Computed values

Q: What does r²SCAN+SOC + Boltzmann transport with a constant mean free path give for PtYGe₂ (Immm) (r2SCAN-relaxed structure, a < b < c) (remark: the same calculation in r2SCAN missed its lab check; so anisotropic that a polycrystal's value can lie far from the mean)?
A: The 295 K Hall concentration (unsigned, from the mean Hall coefficient) is 1.26 ×10²² cm⁻³ and the μ_H/λ at 295 K (mean free path λ in nm) is 1.78 cm²/(V s).